Simulation summary

r2SCAN+rVV10 predicts that the reaction 1/2 F2(g) → F(surface) on W(110), with half a layer of O in threefold hollows (2×1), after adsorbing 7.1 F per nm² (1.13 nm² cell) (remark: this method missed its lab check; a rebuilt layer, which a real surface needn't reach) has a mean energy change of the reaction on going from zero to this coverage of -3.94 eV and an avg. reaction energy, initial coverage 3.5 nm⁻², final coverage as stated of -3.80 eV.
RPBE//r2SCAN+rVV10 gives the reaction 1/2 F2(g) → F(surface) on Cu(100) slab, initially bare, with F surface coverage of 3.9 atoms per square nanometre (surface unit cell of 1.01 nm²) (remark: r2SCAN+rVV10 missed its lab check) a mean energy change of the reaction on going from zero to this coverage of -2.65 eV and an avg. reaction energy, initial coverage 1.0 nm⁻², final coverage as stated of -2.65 eV.
rev-vdW-DF2//r2SCAN+rVV10 predicts that the reaction H2O(g) → O(surface) + H2(g) on initially bare Ag(111), after adsorbing 6.9 O per nm² (0.86 nm² cell) (remark: r2SCAN+rVV10 missed its lab check; a rebuilt layer, which a real surface needn't reach) has a mean energy change of the reaction on going from zero to this coverage of 1.93 eV.
r2SCAN+rVV10 gives the reaction Br(g) → Br(surface) on Rh(111) slab, initially bare, with Br surface coverage of 4.0 atoms per square nanometre (surface unit cell of 0.75 nm²) (remark: this method missed its lab check; r2SCAN+rVV10's magnetism here may be an artefact) a mean energy change of the reaction on going from zero to this coverage of -3.57 eV.